Na2Zn2O3 (C2/m)
functional: r²SCAN
calculated direct gap E<sub>g</sub>^dir: 1.68 eV

cubic CaHfRh<sub>2</sub> (Fm-3m)
functional: r²SCAN
E<sub>form</sub>: -0.64 eV/atom